| Crystal | System | Method | Remark | ⁹¹Zr isotropic hyperfine coupling constant [MHz] |
|---|---|---|---|---|
| monoclinic ZrO₂ | complex formed by an oxygen vacancy and a zirconium vacancy, charge -1, spin 1/2, on the O site with 3 Zr at a mean 2.09 Å, about C1 symmetry, nucleus: Zr with 7 O at 2.06 to 2.26 Å, 2.22 Å from the atom with the most spin | DD-PBE0 on HSE06 geometries | this charge is never the stable one; the isotropic part is numerically unsure by about 3 MHz; the isotropic part lacks core polarization | 10.6 |